DFT results

Q: What does optB86b-vdW on r2SCAN geometries give for solute W atoms in RhSi [Pnma] (rich limits set by the pure elements or spontaneous vacancies, ignoring other compounds) (remark: not checked against measurements)?
A: The equilibrium activation energy of diffusion as an interstitial, from its most stable site (Rh-rich) is 3.54 eV and the equilibrium activation energy of diffusion as an interstitial, from its most stable site (Si-rich) is 4.64 eV.

Q: What does optB88-vdW on rev-vdW-DF2 geometries give for an ordered monolayer of the carboxylic acid C12H24O3 (R-COOH → RCOO* + H*, R = 11-hydroxyundecyl, H* on a surface anion) on bare w-ZnO(10-10) (remark: not checked against measurements; a small difference, which magnifies errors)?
A: The reaction energy per added molecule (on going from 2.98 to 3.98 per nm², negative if favourable) is -2.7 eV and the reaction energy per added molecule (on going from 3.98 to 4.47 per nm², negative if favourable) is -3.0 eV.

Q: What does PBEsol on r2SCAN+rVV10 geometries give for the Ruddlesden-Popper phase Sr5Ti4O13 with 4 Ca substituted for Sr in a cell of 2 formula units (lowest arrangement found, stress-free, space group C2221, the ideal Ruddlesden-Popper cell's axes a ≤ b) (remark: not checked against measurements)?
A: The mean Born effective charge of Ca along a is 2.31 e, the mean Born effective charge of Ca along b is 2.31 e, the mean Born effective charge of Ca along c is 3.09 e, the mean Born effective charge of Sr along a is 2.56 e, the mean Born effective charge of Sr along b is 2.56 e and the mean Born effective charge of Sr along c is 2.29 e.

Task: estimate the transition-state theory on HSE06-D3(BJ)//r2SCAN+rVV10 result for the reaction GeCl2(g) + H* → GeHCl2* (insertion in a surface bond) at a surface Ge atom on H/Ge(001)-(2×1) (2.56 nm² cell) (remark: not checked against measurements).
Answer: log10 of the rate of crossing the barrier in s⁻¹ (from the gas at 1 Torr, per free site, 300 °C) -2.2, log10 of the rate of crossing the barrier in s⁻¹ (from the gas at 1 Torr, per free site, 400 °C) -1.6, log10 of the rate of crossing the barrier in s⁻¹ (from the gas at 1 Torr, per free site, 500 °C) -1.2, log10 of the rate constant of crossing the barrier in s⁻¹ (from the adsorbed state, 300 °C) 2.1, log10 of the rate constant of crossing the barrier in s⁻¹ (from the adsorbed state, 400 °C) 3.7 and log10 of the rate constant of crossing the barrier in s⁻¹ (from the adsorbed state, 500 °C) 4.9

Task: estimate the DD-PBE0 on HSE06 geometries result for N on As's site next to S on As's site in zinc-blende GaAs [F-43m] (charge 0, spin 1/2, about Cs symmetry, nucleus: Ga with 1 N at 2.05 Å and 3 As at 2.48 to 2.51 Å, 3.38 Å from the atom with the most spin) (remark: this charge is never the stable one; probably depends on the cell's size; the isotropic part lacks core polarization).
Answer: isotropic ⁶⁹Ga hyperfine coupling a 312 MHz and axial ⁶⁹Ga hyperfine coupling b (A∥ = a + 2b) 5.33 MHz

Q: What does r2SCAN+rVV10 give for the band of the umbrella of CH3 bonded to Si (3 modes per cell) at the reacting site before the step O-SiMe3* + AlMe2(OiPr) → O-AlMe(OiPr)* + SiMe4 (earlier: SiMe3(NMe2) binds at O-H and loses NMe2 as HNMe2) on α-cristobalite SiO2(101) with a single-silanol density of 4.9 nm⁻² (1.6 nm² cell) (remark: not checked against measurements)?
A: The infrared intensity (per cell, field normal to the surface) is 18 km/mol.

Task: estimate the r2SCAN+rVV10 result for the reaction In-O + HCl → In-Cl + H-O of one molecule with one In-O bond in a-In2O3 (at one 2.33 Å bond picked for a low transition state, with the attacked In bonded to 6 O, and the leaving O to 4 In at angles of 105°, 120° and 134° to the bond, in the product) (remark: a learned potential made the glass; other bonds change too; the molecule falls apart with no barrier).
Answer: distance from the attacked In to the leaving O 3.83 Å, distance from the attacked In to the molecule's Cl 2.70 Å, distance from the molecule's Cl to the transferred H 2.06 Å and distance from the leaving O to the transferred H 0.98 Å

Task: estimate the PBEsol result for the band of the N-H stretch of weakly hydrogen-bonded NH bonded to Al and Hf (one mode per cell) at the reacting site after the step N-H* + Hf(NEtMe)4 → N-Hf(NEtMe)3* + HNEtMe on AlN(10-10) passivated with one NH2 group on every outermost Al and one H atom on every outermost N (0.9 nm² cell) (remark: the product may have lower forms).
Answer: harmonic wavenumber 3295 cm-1

Task: estimate the optB88-vdW//rev-vdW-DF2 result for the elementary step Al(C2H5)Cl* → Al(C2H5)* + Cl* at the Al/Ru-terminated (110) surface of RuAl (remark: the same calculation in rev-vdW-DF2 missed its lab check).
Answer: activation barrier from the adsorbed reactant 0.14 eV

Task: estimate the rev-vdW-DF2 result for an ordered monolayer of the thiol C18H38S (R-SH → RS* + H*, R = octadecyl, H* on a surface anion) on clean β-Ga2O3(010) slab (2.91 molecules per nm², 2 per cell) (remark: this kind of calculation missed its lab check; such tilts were far too large).
Answer: mean tilt of the tails from the surface normal 59 degrees

Task: estimate the LAK on r2SCAN geometries result for a Zn atom (bonded to 4 O; 2.37 Å from the defect) at interstitial H (charge -1; as a hydroxyl; nearest metals Zn at 2.4 Å, Zn at 2.4 Å, Ga at 2.6 Å, In at 2.7 Å and Ga at 3.0 Å) in amorphous mixed oxide of indium, gallium and zinc in the atomic proportions 1:3:6 (remark: such values missed their lab check; a learned potential made the glass; metals trap two of the electrons, and in HSE06 such forms are almost never as stable as charge +1; includes a lasting rearrangement of the glass).
Answer: quadrupole coupling C_Q of ⁶⁷Zn 38.7 MHz

Q: What does r²SCAN give for cleavage along the (100) plane of TiAl3 [I4/mmm] (D022 structure) (remark: this method missed its lab check; r2SCAN probably overstates the clean faces' magnetism; leaves out plastic flow and lattice trapping)?
A: The Griffith mode-I fracture toughness (lowest over the crack front's directions) is 0.93 MPa m^0.5 and the Griffith mode-I fracture toughness (highest over the crack front's directions) is 0.94 MPa m^0.5.